First-principles data

Al3NAsSb [P3m1] | PET-MAD-S 1.6 (machine-learned potential) | minimum optical phonon frequency ω_min at the Γ point (imaginary modes negative) 34.82 cm^-1
TaNbMo2 [#10] | DFT-PBE | formation energy from the elements -0.09 eV per atom